Computed values

At the PBEsol+DMFT level, CsRb2RhO4 (space group I-4m2) shows a calculated E_gap of 0.0 eV.